## gaseous Cu(nacnac)(PH3), nacnac: N,N'-dimethyl-2,4-pentanediiminato
PBE0-D3(BJ) results
Cu-N bond distance, center to ligand: 1.922 Å
Cu-P bond distance, center to ligand: 2.121 Å
intrinsic atomic orbital charge on the central Cu: 0.66 e
QTAIM atomic charge q(Cu) at the central atom: 0.51 e